Calculated properties

formula, space group, system, theory, average in-plane true stress at 0.8% biaxial strain [GPa], average in-plane true stress at 2% biaxial strain [GPa], average in-plane true stress at 4% biaxial strain [GPa], average in-plane true stress at 6% biaxial strain [GPa], average in-plane true stress at 8% biaxial strain [GPa], average in-plane true stress at 10% biaxial strain [GPa]
intermetallic Al3Sc, Pm-3m, "L12 structure, in biaxial tension in (111), equal strains in the plane, free along its normal", RPBE, 1.51, 3.46, 5.97, 7.90, 9.35, 10.4